DFT results

When HgPbF4 [#123] is calculated with LDA (remark: doubtful: the cell and its end members may not have kept one structure), the mixing energy relative to PbF2 and HgF2 in the Fm-3m structure is -8.490 meV/atom.

We ran LDA (VWN) on HgPb3F8 [#221] (remark: doubtful: it includes the strain energy of another functional's geometry) and found that its mixing energy relative to PbF2 and HgF2 in the Fm-3m structure is -3.171 meV/atom.